Calculated properties

formula	space group	system	functional	remark	result
pristine nickel (111) substrate	-	surface Ni atom (bonded to H and 9 Ni; level with the adsorbate-free surface's top heavy atom; one of 2 alike) beside the adsorbed product of the step SiH4 → SiH3* + H*, adsorbed at a surface density of 1.20 × 10¹⁴ per cm²	r2SCAN+rVV10	the product may have lower forms	d_Ni-H 1.72 Å; minimum bond distance r_min(Ni–Ni) 2.40 Å; upper end of the Ni–Ni bond-length range 2.48 Å
pristine (100) facet of Cu	-	ordered monolayer of the carboxylic acid C12H22O2 (R-COOH → RCOO* + ½ H2, R = undec-10-enyl)	optB88-vdW on rev-vdW-DF2 geometries	this kind of calculation missed its lab check	optimal packing density among 3.94, 4.51 and 5.26 (lowest energy per molecule) 5.26 molecules/nm²
amorphous In-Ga mixed oxide with a molar In-to-Ga ratio of 1:5	-	Ga atom (bonded to 4 O; to 5 O without the defect; 2.28 Å from the defect) at an O vacancy holding one H (charge +1; as H on metal; the missing O was bonded to 1 In and 2 Ga; nearest metals Ga at 1.7 Å, In at 2.1 Å, Ga at 2.3 Å, Ga at 3.2 Å and Ga at 3.4 Å)	r2SCAN	not checked against measurements; a learned potential made the glass; without the cell's charged background, about 0.2 eV higher per unit of positive charge; with the core hole its sign may differ	Ga 1s XPS binding energy shift (initial-state approximation) referenced to the mean of all Ga sites in the defect-free film 0.84 eV; defect-induced initial-state shift in the Ga 1s binding energy of the same atom 0.69 eV
a shorted capacitor of polar (Pca21) Hf0.5Zr0.5O2 (001) between RuAl(110) electrodes	-	8 cation planes thick, ordered alloy, CsCl-type RuAl strained to fit the film, abrupt single-domain model, polarization counted from cubic fluorite, with 1/2 O removed and 1/2 N added for each outermost cation at its top interface	TASK on r2SCAN+rVV10 geometries	not checked against measurements	difference in average electron barrier height of the two interfaces (polarization up minus down) 0.01 eV
theta-Al2O3	C2/m	F on O's site next to Ga on Al's site, charge 0, spin 1/2, on the Al site with 4 O at a mean 1.77 Å and the O site with 3 Al at a mean 1.83 Å, about Cs symmetry, nucleus: O with 2 Al at 1.74 to 1.82 Å and 1 Ga at 1.87 Å, 1.87 Å from the atom with the most spin, mean of 2 alike	DD-PBE0 on HSE06 geometries	this charge is never the stable one	isotropic hyperfine parameter a for ¹⁷O -106 MHz; uniaxial hyperfine constant b of the oxygen-17 nucleus (A∥ = a + 2b) -11.4 MHz; ¹⁷O NQCC 4.45 MHz; net unpaired spin inside the atomic Voronoi polyhedron 0.073 electrons
orthorhombic titanium disilicide	No. 63	vacancy-assisted Mg migration, on the Si site, paired with a V_Si, axes a < c < b, rich limits from the pure elements or spontaneous vacancy formation, competing phases ignored	r2SCAN	this method missed its lab check; diffusion in real samples may be far faster	Ti-rich activation energy for diffusion via equilibrium vacancies 0.80 eV; Si-rich activation energy for diffusion via equilibrium vacancies 1.50 eV
O2 adsorbed on GaAs(100)-(2×2), ending in As dimers with one H each	-	coverage 0.78 per nm², intact	HSE06-D3//r2SCAN+rVV10	not checked against measurements; a bond of the surface opens	binding energy to the surface (negative if bound) -0.90 eV
2H-MoS2 (P63/mmc) with F on 1% of the S sites (3.7×10²⁰ cm⁻³)	-	bulk layered crystal, periodic array of neutral dopants, at the undoped r2SCAN+rVV10 lattice, site symmetry m, no spin-orbit coupling	LAK on r2SCAN+rVV10 geometries	not checked against measurements; another form is close in energy, and other methods may prefer it; one dopant per cell can't show mixed charge states	host-band free-carrier count per dopant 0.00
orthorhombic nickel monosilicide	No. 62	point defect Sc_Ni, rich limits from the elemental reference phases or the onset of spontaneous vacancy formation, neglecting secondary compound phases	optB86b-vdW on r2SCAN geometries	not checked against measurements	Sc impurity formation energy in the Ni-rich limit, referenced to bulk Sc 1.88 eV; Sc impurity formation energy in the Si-rich limit, referenced to bulk Sc 0.90 eV
scission of surface-bound Rh(CH2CHCH2)(CO)2 into surface-bound Rh(CO)2 and CH2CHCH2 on Rh(100)	-	-	harmonic transition-state theory on r2SCAN+rVV10//rev-vdW-DF2	the same calculation in rev-vdW-DF2 missed its lab check on barriers; it probably has a faster way to split	decadic logarithm of the forward rate coefficient in s⁻¹ at 200 °C 10.8; decadic logarithm of the forward rate coefficient in s⁻¹ at 300 °C 11.3; decadic logarithm of the forward rate coefficient in s⁻¹ at 400 °C 11.7; common logarithm of the rate constant of the back reaction in s⁻¹ per site, at 300 °C and unit coverages 7.1; common logarithm of the reaction probability per molecule striking the surface from the gas at 300 °C 0.0
hexagonal molybdenum monocarbide	No. 187	point defect Si_Mo	optB86b-vdW on r2SCAN geometries	not checked against measurements	heat of solution of silicon (references: bulk Si and bulk Mo) 4.01 eV
GaSb	F-43m	C on Sb's site at the Sb core of the 90° Shockley partial, Burgers vector 1/6⟨112⟩, line along ⟨110⟩, glide plane (111), core structure: glide set, with the double-period reconstruction, one defect per 17.3 Å of line	HSE06 on r2SCAN geometries	not checked against measurements; an electronic state is unsure	ground-state charge of the core-segregated defect with EF at the middle of the band gap -1 e; lowest-formation-energy charge state in the bulk crystal, EF at midgap -1 e
monoclinic ZrO2	P21/c	Co on Zr's site, charge 0, spin 5/2, about C1 symmetry, nucleus: O with 1 Co at 2.07 Å and 3 Zr at 2.16 to 2.28 Å, 2.07 Å from the atom with the most spin	r2SCAN on HSE06 geometries	in a test radical the isotropic part was over 25% off the all-electron value	isotropic hyperfine parameter a for ¹⁷O -10.8 MHz; uniaxial hyperfine constant b of the oxygen-17 nucleus (A∥ = a + 2b) -3.44 MHz
wurtzite gallium mononitride	-	(Fe_Ga–Mg_Ga) defect complex, charge -1, spin 5/2, about Cs symmetry, nucleus: Ga with 4 N at 1.91 to 1.96 Å, 3.16 Å from the atom with the most spin, mean of 2 alike	DD-PBE0 on HSE06 geometries	the isotropic part lacks core polarization	A_iso(⁶⁹Ga) 9.43 MHz; Ga-69 dipolar hyperfine constant A_dip (A∥ = A_iso + 2A_dip) 1.43 MHz
4H-carborundum	-	point defect Ag_Si, 4H polytype, charge 0, spin 3/2, on the hexagonal site of Si, about C3v symmetry, nucleus: C with 4 Si at 1.87 to 1.89 Å, 4.78 Å from the atom with the most spin, mean of 6 alike	r2SCAN on HSE06 geometries	-	net unpaired spin inside the atomic Voronoi polyhedron 0.045 electrons
Zn2SnO4 (P4122) doped to 1.5×10²¹ cm⁻³ with F on the O sublattice (3.12% of sites)	-	ordered neutral dopant array, site next to 3 zinc and 1 tin atoms, undoped r2SCAN cell, site symmetry 1, no spin-orbit coupling	TASK on r2SCAN geometries	the same calculation in HSE06 missed its lab check; another form is close in energy, and other methods may prefer it	computed band gap change of the undoped host at the same electron concentration in a jellium background -0.055 eV; increase in the optical gap ΔEg,opt (undoped host, equal electron density in jellium) 1.244 eV; optical effective mass for the same electron doping modelled by a uniform neutralising background instead of dopants 0.481 m_e; unscreened plasma frequency of the undoped host with the same number of electrons in a jellium background 2.10 eV
the aqueous conversion of [Ce(C3H2O4)(OH)(H2O)4]⁺ (pentagonal bipyramidal, singlet, ligand bound by 2 carboxyl O) to [Ce(C3H3O4)(OH)2(H2O)5]⁺ (dodecahedral, singlet, ligand bound by 1 carboxyl O, protonated at carboxyl O)	-	balanced by liquid water; ligand, in any protonation state: malonate	ωB97M-V/SMD//B3LYP-D4 with 12 explicit outer waters and a learned potential's vibrations	not checked against measurements; unsure by about 10 kJ/mol	standard free energy change ΔG° at 25 °C 20.0 kJ/mol
amorphous In-Zn mixed oxide with a molar In-to-Zn ratio of 1:5	-	O atom (bonded to 5 Zn; to 4 Zn without the defect; 3.49 Å from the defect) at an O vacancy (charge +2; the missing O was bonded to 4 Zn; nearest metals Zn at 2.0 Å, Zn at 2.1 Å, Zn at 2.3 Å, Zn at 2.5 Å and Zn at 3.3 Å)	LAK on r2SCAN geometries	such values missed their lab check; a learned potential made the glass; includes a lasting rearrangement of the glass	¹⁷O QCC (C_Q) -2.81 MHz
trigonal Al3Ni2	No. 164	F at a vacancy of Ni near Ni on Al's site, one Al(2d) atom replaced	r2SCAN	not checked against measurements	formation energy relative to that of off-center F on Al's site, at the 2d Al site -0.43 eV
EtSH adsorbed on amorphous Si3N4 with 4.3 F and 4.3 NH per nm²	-	molecularly adsorbed at 0.86 per nm²	r2SCAN+rVV10	one small patch, and a learned potential made the glass; the surface is metastable, as it has a lower form	energy cost of deforming the surface to its adsorbed geometry 0.03 eV; deformation energy of the adsorbate 0.01 eV; adsorbate-surface interaction energy relative to the deformed fragments -0.62 eV; dispersion component of the adsorption energy from the nonlocal correlation functional -0.30 eV
cubic AlOs	No. 221	unsupported Ø 0.83 nm nanowire with [100] axial orientation, made, 12-atom Al6Os6 repeat unit, axial transport at 300 K	PBEsol on rescaled r2SCAN geometries	not checked against measurements; functionals differ widely on its moments; its moments gain little, and may vanish with more k-points	Sharvin conductance 8.73 G₀; area-normalized ballistic conductance 1.26 ×10¹⁵ S/m²; bulk-normalized ballistic conductance per area 0.993; σ/σ_bulk (same constant τ) 0.580
zircon-type hafnium(IV) silicate	-	(Ti_Hf–H_i) defect complex, charge +1, atom: O with 1 H at 0.99 Å, 1 Si at 1.71 Å, 1 Ti at 2.30 Å and 1 Hf at 2.46 Å, 1.0 Å from the defect	PBEsol ΔSCF on r2SCAN geometries	such values missed their lab check	ΔBE(O 1s) vs. defect-free bulk 2.41 eV
reaction Hf(NH2)CpCl2* → Hf(NH2)Cl2* + (Cp)* on Hf/N-terminated HfN(100)	-	-	optB88-vdW//rev-vdW-DF2	the same calculation in rev-vdW-DF2 missed its lab check; close to its periodic image, so may depend on the cell's size	transition-state energy relative to the adsorbed reactant 0.81 eV
reaction Ir(CH3C(O)CHC(CH2)O)(acac)* → Ir(acac)* + CH3C(O)CHC(CH2)O* on Al/Ir-terminated IrAl(110)	-	acac: acetylacetonate	harmonic transition-state theory on rev-vdW-DF2	this method missed its lab check on barriers	decadic logarithm of the forward rate coefficient in s⁻¹ at 200 °C 6.7; decadic logarithm of the forward rate coefficient in s⁻¹ at 300 °C 8.0; decadic logarithm of the forward rate coefficient in s⁻¹ at 400 °C 8.9; common logarithm of the rate constant of the back reaction in s⁻¹ per site, at 300 °C and unit coverages 6.6